DFT results

With ωB97M-V//r2SCAN+rVV10, we obtain for the etch reaction CoCl2(s) + 2 CH3OH(g) → Co(OCH3)2(g) + 2 HCl(g) of bulk solid CoCl2 (space group R-3m) (remark: only r2SCAN+rVV10 has a lab check's verdict) an energy change of the overall reaction per etched atom of 4.03 eV.
With HSE06-D3(BJ)//r2SCAN+rVV10, we obtain for the etch reaction InF3(s) + Hhfac(g) → InF2(hfac)(g) + HF(g) of bulk solid InF3 (space group R-3c) (remark: only r2SCAN+rVV10 has a lab check's verdict) an energy change of the overall reaction per etched atom of 2.53 eV.
Calculations on the reaction Ba* + 2 F* + 2 Sn(acac)2(g) → Ba vacancy + Ba(acac)2(g) + 2 SnF(acac)(g) at a top Ba atom (originally bonded to 7 F) on BaF2(111) slab (1.48 nm² cell) with ωB97M-V//r2SCAN+rVV10 (remark: r2SCAN+rVV10 missed its lab check on which materials etch) yield an energy change of the overall reaction per etched atom of 5.20 eV.
With ωB97M-V//r2SCAN+rVV10, we obtain for the reaction Zr* + 4 F* + 4 H2(g) → Zr vacancy + ZrH4(g) + 4 HF(g) at a top Zr atom (originally bonded to 6 F) on (100)-oriented β-ZrF4 surface (1.54 nm² cell) (remark: r2SCAN+rVV10 missed its lab check on which materials etch) an energy change of the overall reaction per etched atom of 12.67 eV.
Calculations on the reaction Zn* + 2 F* + 2 HCl(g) → Zn vacancy + ZnCl2(g) + 2 HF(g) at a top Zn atom (originally bonded to 4 F and 1 O) on fluorinated hexagonal wurtzite (P6_3mc) ZnO(10-10) with 11.9 F/nm² (1.34 nm² cell) with ωB97M-V//r2SCAN+rVV10 (remark: r2SCAN+rVV10 missed its lab check on which materials etch; the surface is metastable, as it has a lower form) yield an energy change of the overall reaction per etched atom of 1.32 eV.
Calculations on the reaction Cu* + 2 Hacac(g) → Cu(acac)2(g) + H2(g) at the added Cu atom (originally bonded to 3 Cu) on Cu(111) with an adatom (1.37 nm² cell) with rev-vdW-DF2//r2SCAN+rVV10 (remark: not checked against measurements) yield an energy change of the overall reaction per etched atom of 0.44 eV.
With ωB97M-V//r2SCAN+rVV10, we obtain for the etch reaction CaF2(s) + CH4(g) → CaF(CH3)(g) + HF(g) of bulk solid CaF2 (space group Fm-3m) (remark: only r2SCAN+rVV10 has a lab check's verdict) an energy change of the overall reaction per etched atom of 7.26 eV.
Calculations on the reaction La* + 3 F* + 3 SiBr4(g) → La vacancy + LaBr3(g) + 3 SiFBr3(g) at a top La atom (originally bonded to 9 F) on LaF3(0001) slab (1.33 nm² cell) with rev-vdW-DF2//r2SCAN+rVV10 (remark: r2SCAN+rVV10 missed its lab check on which materials etch) yield an energy change of the overall reaction per etched atom of 4.11 eV.
With HSE06-D3(BJ)//r2SCAN+rVV10, we obtain for the reaction Hf* + 4 F* + 2 pyridine(g) → Hf vacancy + HfF4(py)2(g) (py = pyridine) at a top Hf atom (originally bonded to 5 F and 1 O) on amorphous HfO2 (6.7 F nm⁻²) (1.19 nm² cell) (remark: not checked against measurements; one patch of a glass that a learned potential made; the surface is metastable, as it has a lower form) an energy change of the overall reaction per etched atom of 1.86 eV.
With ωB97M-V//r2SCAN+rVV10, we obtain for the reaction Ni* + 2 Cl* + 2 CH3OH(g) → Ni vacancy + Ni(OCH3)2(g) + 2 HCl(g) at a top Ni atom (originally bonded to 5 Cl) on NiCl2(10-14) slab (1.44 nm² cell) (remark: r2SCAN+rVV10 missed its lab check on which materials etch) an energy change of the overall reaction per etched atom of 5.05 eV.
Calculations on the reaction Ga* + 3 F* + 2 CH4(g) → Ga vacancy + GaF(CH3)2(g) + 2 HF(g) at a top Ga atom (originally bonded to 6 F) on GaF3(01-12) surface at a six-coordinate site (2.01 nm² cell) with ωB97M-V//r2SCAN+rVV10 (remark: r2SCAN+rVV10 missed its lab check on which materials etch) yield an energy change of the overall reaction per etched atom of 5.87 eV.
Calculations on the reaction Zr* + 4 F* + HCl(g) → ZrF3Cl(g) + HF(g) at the added Zr atom (originally bonded to 6 F) on β-ZrF4(100) with one added ZrF4 unit (1.54 nm² cell) with RPBE//r2SCAN+rVV10 (remark: r2SCAN+rVV10 missed its lab check on which materials etch) yield an energy change of the overall reaction per etched atom of 0.03 eV.
Calculations on the reaction Al* + 3 F* + 2 H2(g) → AlH2F(g) + 2 HF(g) at the added Al atom (originally bonded to 5 F) on α-AlF3(01-12) with one extra AlF3 formula unit (1.92 nm² cell) with RPBE//r2SCAN+rVV10 (remark: r2SCAN+rVV10 missed its lab check on which materials etch) yield an energy change of the overall reaction per etched atom of 4.90 eV.
With HSE06-D3(BJ)//r2SCAN+rVV10, we obtain for the reaction Hf* + 4 F* + H2(g) → Hf vacancy + HfHF3(g) + HF(g) at a top Hf atom (originally bonded to 6 F) on HfF4 (amorphous) (1.39 nm² cell) (remark: r2SCAN+rVV10 missed its lab check on which materials etch; one site of one small amorphous model) an energy change of the overall reaction per etched atom of 4.68 eV.
Calculations on the reaction Sn* + 4 F* + NH3(g) → Sn vacancy + SnF4(NH3)(g) at a top Sn atom (originally bonded to 6 F) on SnF4(001) slab (1.65 nm² cell) with ωB97M-V//r2SCAN+rVV10 (remark: not checked against measurements) yield an energy change of the overall reaction per etched atom of 3.01 eV.
Calculations on the reaction Zn* + 2 Cl* + pyridine(g) → Zn vacancy + ZnCl2(py)(g) (py = pyridine) at a top Zn atom (originally bonded to 4 Cl) on δ-ZnCl2(100) (1.82 nm² cell) with ωB97M-V//r2SCAN+rVV10 (remark: not checked against measurements) yield an energy change of the overall reaction per etched atom of 1.37 eV.